Simulation summary

amorphous In-Zn oxide (In:Zn = 1:2), Zn atom (bonded to 4 O; 2.96 Å from the defect) at an O vacancy (charge 0; the missing O was bonded to 1 In and 3 Zn; nearest metals Zn at 1.7 Å, In at 2.4 Å, Zn at 2.4 Å, Zn at 2.7 Å and Zn at 3.0 Å) by LAK on r2SCAN geometries (remark: such values missed their lab check; a learned potential made the glass) -> ⁶⁷Zn NQCC (C_Q) 23.0 MHz
a-In-Zn-O (cation ratio In:Zn = 1:3), Zn atom (bonded to 4 O; 2.99 Å from the defect) at an O vacancy holding one H (charge -1; as H on metal; the missing O was bonded to 1 In and 3 Zn; nearest metals In at 1.5 Å, Zn at 1.8 Å, Zn at 1.9 Å, Zn at 2.2 Å and In at 3.3 Å) by HSE06 on r2SCAN geometries (remark: such values missed their lab check; a learned potential made the glass; it may ionize in a larger cell; metals trap two of the electrons, and in HSE06 such forms are almost never as stable as charge +1) -> ⁶⁷Zn NQCC (C_Q) -28.1 MHz
a-Ga-Zn-O (cation ratio Ga:Zn = 1:5), Zn atom (bonded to 4 O at 1.87 to 2.38 Å), quenched, defect-free, sample ID 7 by r²SCAN (remark: such values missed their lab check; a learned potential made the glass) -> ⁶⁷Zn NQCC (C_Q) 42.3 MHz, EFG asymmetry parameter η 0.61
a-Ga-Zn-O (cation ratio Ga:Zn = 1:2), Zn atom (bonded to 4 O; 3.90 Å from the defect) at an O vacancy (charge +2; the missing O was bonded to 1 Ga and 2 Zn; nearest metals Zn at 2.1 Å, Zn at 2.1 Å, Ga at 2.5 Å, Zn at 2.9 Å and Zn at 3.3 Å) by HSE06 on r2SCAN geometries (remark: such values missed their lab check; a learned potential made the glass; includes a lasting rearrangement of the glass) -> ⁶⁷Zn NQCC (C_Q) -11.6 MHz